WMo2S5Se [P3m1]; vdW-DF2; calculated band gap: 0.32 eV
CsGeF₃ [P2₁/m]; r2SCAN (remark: doubtful: two programs disagree under PBEsol); direction-averaged hole mass m_h (harmonic mean): 1.883 mₑ
Ba2Zn2Al [Immm], on the lattice of Sr2Zn2Al; r2SCAN; nearest-neighbor distance averaged over all atoms: 2.908 Å; mean Ba-site bond distance (CN = 15): 3.615 Å
CuAu₅ [P4/mmm]; MS-PBEl; formation enthalpy: -0.03 eV/atom
AuCuBa₂ [P6₃/mmc], -0.75% strain applied along the [11̄00] axis; HSE06; electronic density of states near the Fermi level (within about 0.2 eV): 0.506 states/eV per atom; strain energy: 0.264 meV atom⁻¹; uniaxial tensile stress (negative in compression): -0.272 GPa
AgAlSiS4 [I-4]; r2SCAN; formation enthalpy: -0.86 eV/atom
In₇P₂As₃Sb₂ [R3m], -1.5% strain applied along the [11̄00] axis; HSE06; calculated band gap: 0.00 eV
Nb10MnRe [I4/mmm]; PBEsol+DMFT; largest local d moment surviving at long times in the paramagnet: 0.402 μ_B; largest unscreened (instantaneous) d-shell local moment: 2.081 μ_B; QP mass enhancement: 1.147
B₆AsP₃Sb₂ [P1]; r²SCAN+D3(BJ)-ATM; electron effective mass: 0.29 mₑ
ZrTiSSe₃ [P3m1], cell parameters taken from TiPtSSe₃; rVV10; electronic density of states near the Fermi level (within about 0.2 eV): 0.245 states/eV per atom
Zr₂HfC₃ [P3m1]; SevenNet-l3i5 (machine-learned potential); average volume per atom: 16.5 Å³/atom
ordered Sn₀.₂₅Si₀.₇₅ [Pmma], -2% strain applied along the [001] axis; rMS-RPBEl; electronic density of states near the Fermi level (within about 0.2 eV): 0.092 states/eV per atom; strain energy: 2.646 meV atom⁻¹; uniaxial tensile stress (negative in compression): -1.863 GPa
SiC₂N₄ [Pn3̄m]; r2SCAN; static dielectric constant: 4.5
AlLiTe₂O₈ [C2/m]; MS-PBEl; average volume per atom: 13.8 Å³/atom
Sb₂CrO₂Se₃ [I4/mmm]; SevenNet-0 (machine-learned potential) (remark: without LO-TO splitting); highest phonon wavenumber at q = 0 (without LO–TO splitting): 413 cm^-1
γ-InSe [R3m], biaxial ε_∥ = -1.2%, (0001) plane; r²SCAN+D4; calculated band gap: 1.08 eV [measured: unstrained InSe (γ, R3m): band gap 1.29 eV]
Al₂Ru₃Nb [Cmmm]; PET-OMat-S (machine-learned potential); average volume per atom: 14.5 Å³/atom
ZnPbBr₂I₂ [C2/m]; rVV10; direction-averaged hole mass m_h (harmonic mean): 0.623 mₑ; shear modulus (VRH average): 7.97 GPa; VRH-averaged elastic modulus E: 21.19 GPa; Poisson's ratio from the Hill-averaged bulk and shear moduli: 0.328
AlAgRb₂I₆ [Fm3̄m]; PBEsol+D3(BJ); average volume per atom: 36.1 Å³/atom
SiC [P4₂/mnm], +1.6% (001) biaxial strain, out-of-plane dimension fixed; GFN1-xTB (tight binding); strain energy: 8.094 meV atom⁻¹; mean in-plane stress (negative in compression): 6.633 GPa
SrZnGeS4 [I-4]; PBEsol; static dielectric constant: 9.9
InAlCu₂SeSTe₂ [P1]; PBEsol; average volume per atom: 24.4 Å³/atom
Ba₂Sb [I4/mmm], under uniaxial strain of -1.5% in the [110] direction, other dimensions fixed; HSE06 (remark: doubtful); electronic density of states near the Fermi level (within about 0.2 eV): 0.384 states/eV per atom
Ru₂W₃Ta [Cmmm]; PET-OMat-S (machine-learned potential); average volume per atom: 15.8 Å³/atom